Calculated properties

1. LaMg₃(100) on top of Bi₂O₂Se(112): r2SCAN+rVV10 with HSE06 band edges (remark: this method failed a lab check: a barrier's change between two metals on one substrate) p-type barrier height 1.65 eV
2. a-Al₂O₃ with a largely disordered Hf₃Rh overlayer, with 4.5 interfacial O atoms per nm²: r2SCAN with HSE06 band edges (remark: a learned potential made the glass; doubtful) p-type barrier height 4.952 eV
3. a-HfSiO₄ with a crystalline Ru₃Al overlayer, with 2 interfacial O atoms per nm²: r2SCAN with HSE06 band edges (remark: a learned potential made the glass; doubtful) p-type barrier height 4.027 eV
4. interface between a-Ba₀.₆Zr₀.₄O₁.₄ and GaN: r2SCAN with hybrid band edges (remark: a learned potential made the glass) ΔE_v (GaN relative to Ba₀.₆Zr₀.₄O₁.₄) 0.266 eV
5. largely disordered Ca3Mo on amorphous HfO2 with 7 O/nm² between them: r2SCAN with HSE06 band edges (remark: a learned potential made the glass; doubtful) p-type barrier height 4.632 eV
6. amorphous Al0.8Sc0.2O1.5 on 4H-SiC: r2SCAN with hybrid band edges (remark: a learned potential made the glass) ΔE_v (4H-SiC relative to Al₀.₈Sc₀.₂O₁.₅) 2.63 eV
7. NiSc on amorphous HfO2: r2SCAN with HSE06 band edges (remark: a learned potential made the glass; doubtful) p-type barrier height 4.495 eV
8. amorphous BInO3 on 4H-SiC: r2SCAN with hybrid band edges (remark: a learned potential made the glass) ΔE_v (4H-SiC relative to BInO₃) 2.866 eV